Computed values

r2SCAN gives the (1 0 0) surface of calcium platinum palladium phosphide (Ca2Pt2Pd2P3) (I-4m2, #119) (d_slab = 6.1 Å) (remark: doubtful: it includes the strain energy of another functional's geometry) a surface energy γ of 1.3 J m⁻².